Computed values

LaFePtB2 (#22) was studied in SevenNet-l3i5 (machine-learned potential), where its bulk elastic modulus equals 114 GPa.
Within r²SCAN, Ge substituting for Sn in Mg6GaSn (P4/mmm) (1 in 8) is found to have a DOS within ~0.4 eV of E_F of 0.344 states/eV per atom.